We ran r2SCAN+rVV10//rev-vdW-DF2 on PF3 on Rh(100) (in-plane cell area 1.16 nm²) and found that its mean adsorption energy (per adsorbate, negative for favorable adsorption) at a surface density of 0.9 nm⁻² is -2.31 eV, its mean adsorption energy (per adsorbate, negative for favorable adsorption) at a surface density of 1.7 nm⁻² is -2.33 eV, its mean adsorption energy (per adsorbate, negative for favorable adsorption) at a surface density of 2.6 nm⁻² is -2.33 eV, its mean adsorption energy (per adsorbate, negative for favorable adsorption) at a surface density of 3.4 nm⁻² is -2.34 eV, its mean adsorption energy (per adsorbate, negative for favorable adsorption) at a surface density of 4.3 nm⁻² is -2.36 eV and its mean adsorption energy (per adsorbate, negative for favorable adsorption) at a surface density of 5.2 nm⁻² is -2.26 eV.
We ran r2SCAN+rVV10//rev-vdW-DF2 on an adlayer of CH3 on Al/Cu-terminated η2-CuAl(001) (axes b < c < a) (1.23 nm² cell) (remark: not checked against measurements; the surface itself rearranges; at best metastable in rev-vdW-DF2; may be far too high, as forms that rebuild the surface were set aside) and found that its mean adsorption energy (per adsorbate, negative for favorable adsorption) at a surface density of 10.6 nm⁻² is -1.66 eV.